Calculated properties

At the HSE06 hybrid DFT level, SbAsP$_6$ (R3) shows a crystallographic density D$_x$ of 3.682 g/cm³, an average nearest-neighbor distance of 2.279 Å, a cell parameter a of 8.147 Å, a lattice constant c of 9.004 Å, an average distance from As to its 3 nearest neighbors of 2.377 Å and an average distance from Sb to its 3 nearest neighbors of 2.575 Å.
According to r2SCAN meta-GGA, ZrSiGe (Pm) has a crystallographic density D$_x$ of 6.074 g/cm³, an average nearest-neighbor distance of 2.622 Å, an average distance from Si to its 8 nearest neighbors of 2.755 Å and an average distance from Ge to its 8 nearest neighbors of 2.754 Å.
According to DFT (PBEsol), Li2HgSnS3Te (Cm) has a crystallographic density D$_x$ of 4.745 g/cm³, an average nearest-neighbor distance of 2.463 Å, a cell parameter a of 8.346 Å, a unit cell dimension b of 8.111 Å, a lattice constant c of 7.075 Å and a ∠(a, c) of the conventional cell of 125.5 deg.
According to r2SCAN meta-GGA, NbMoAl$_2$ (P4mm) has a crystallographic density D$_x$ of 6.212 g/cm³, an average nearest-neighbor distance of 2.722 Å, an average distance from Mo to its 14 nearest neighbors of 2.937 Å and an average distance from Nb to its 14 nearest neighbors of 2.958 Å.
At the r2SCAN meta-GGA level, CaLa$_2$RhS$_5$O (P1) shows a crystallographic density D$_x$ of 4.705 g/cm³, an average nearest-neighbor distance of 2.319 Å, a cell parameter a of 5.758 Å, a unit cell dimension b of 6.635 Å, a lattice constant c of 6.647 Å and an average nearest-neighbor distance for oxygen atoms of 2.127 Å.
According to r2SCAN meta-GGA, MgScRuIrZn2 (P1) has a crystallographic density D$_x$ of 8.947 g/cm³, an average nearest-neighbor distance of 2.654 Å, a cell parameter a of 5.385 Å, a unit cell dimension b of 5.385 Å, a lattice constant c of 6.811 Å and an average distance from Mg to its 12 nearest neighbors of 2.820 Å.
According to r2SCAN meta-GGA, Ag$_2$Au$_7$Cu (Pm) has a crystallographic density D$_x$ of 16.27 g/cm³, an average nearest-neighbor distance of 2.776 Å, a cell parameter a of 7.118 Å, a unit cell dimension b of 2.909 Å, a lattice constant c of 8.373 Å and a ∠(a, c) of the conventional cell of 102.5 deg.
At the r2SCAN meta-GGA level, PdNiSi2 (P21/m) shows a crystallographic density D$_x$ of 6.864 g/cm³, an average nearest-neighbor distance of 2.329 Å, a cell parameter a of 5.367 Å, a unit cell dimension b of 3.403 Å, a lattice constant c of 5.863 Å and a ∠(a, c) of the conventional cell of 90.43 deg.
At the r2SCAN meta-GGA level, Sr$_4$Rh$_2$Au$_2$CN (I4/mmm) shows a crystallographic density D$_x$ of 7.244 g/cm³, an average nearest-neighbor distance of 2.480 Å, a cell parameter a of 7.644 Å, a lattice constant c of 7.660 Å, an average distance from N to its 2 nearest neighbors of 1.976 Å and an average distance from C to its 2 nearest neighbors of 1.854 Å.
At the r2SCAN meta-GGA level, TlHgInBr$_6$ (P312) shows a crystallographic density D$_x$ of 5.218 g/cm³, an average nearest-neighbor distance of 2.785 Å, a cell parameter a of 7.138 Å and an average distance from Br to its 2 nearest neighbors of 2.767 Å.
At the DFT (PBEsol) level, Ba$_2$LiAgHfS$_5$ (P$\bar{1}$) shows a crystallographic density D$_x$ of 5.260 g/cm³, an average nearest-neighbor distance of 2.548 Å, a cell parameter a of 7.054 Å, a unit cell dimension b of 7.924 Å, a lattice constant c of 9.041 Å and an average distance from Li to its 4 nearest neighbors of 2.374 Å.
According to r2SCAN meta-GGA, AgVO3 (Im-3) has a crystallographic density D$_x$ of 6.623 g/cm³, an average nearest-neighbor distance of 1.993 Å, a cell parameter a of 7.458 Å and an average distance from Ag to its 4 nearest neighbors of 2.363 Å. In experiments on AgVO3 (orthorhombic), the density is 5200 kg/m³.